tetragonal LaLu3Ag4O4 in I4mm, tetragonal by DFT-r2SCAN => ρ 8.743 g/cm^3, average nearest-neighbor distance 2.407 Å, cell parameter a 5.443 Å, c-axis lattice parameter 14.87 Å, mean La–neighbor distance (4 nearest neighbors) 2.374 Å, mean Lu–neighbor distance (4 nearest neighbors) 2.175 Å
hexagonal Ti4RuAlC2 in P-6m2, hexagonal by DFT-r2SCAN => ρ 5.408 g/cm^3, average nearest-neighbor distance 2.270 Å, cell parameter a 3.018 Å, c-axis lattice parameter 13.38 Å, Ti-site bond length averaged over the 3 nearest neighbours 2.113 Å